Simulation summary

* BiCsSe2 (R-3m, no. 166): DFT-HSE06 computed direct gap Eg^dir 2.07 eV
* HfZn2Ca2N4 (R-3m, no. 166): DFT-HSE06 computed direct gap Eg^dir 2.78 eV